Computed values

MgZr$_{3}$Pt$_{2}$PdAl$_{2}$ (Amm2, No. 38), (010) surface, 18.6 Å thick layer by DFT-PBEsol => E$_{vac}$ − E$_{F}$ 3.96 eV
Ca$_{5}$Ag$_{4}$Zn (P4/mmm, No. 123), (101) surface, 10.7 Å thick layer by DFT-HSE06 => E$_{vac}$ − E$_{F}$ 3.18 eV
RuAl$_{12}$ (Im-3, No. 204), (001) surface, 7.5 Å thick layer by DFT-PBEsol => E$_{vac}$ − E$_{F}$ 3.95 eV
Hf$_{4}$InC$_{2}$As (P-6m2, No. 187), (11-20) surface, 6.7 Å thick layer by DFT-r2SCAN => E$_{vac}$ − E$_{F}$ 3.57 eV
Y$_{4}$ScAg$_{5}$ (P4/mmm, No. 123), (110) surface, 9.9 Å thick layer by DFT-HSE06 => E$_{vac}$ − E$_{F}$ 3.29 eV
Hf$_{2}$GaN (R3m, No. 160), (11-20) surface, 9.5 Å thick layer by vdW-DF3-opt1 => E$_{vac}$ − E$_{F}$ 3.62 eV
Sc$_{4}$Te$_{4}$Se (C2/m, No. 12), (110) surface, 15.1 Å thick layer by r2SCAN+SOC => E$_{vac}$ − E$_{F}$ 3.69 eV
AuCu$_{2}$Zn (Pmm2, No. 25), (110) surface, 6.5 Å thick layer by HSE12s => E$_{vac}$ − E$_{F}$ 4.64 eV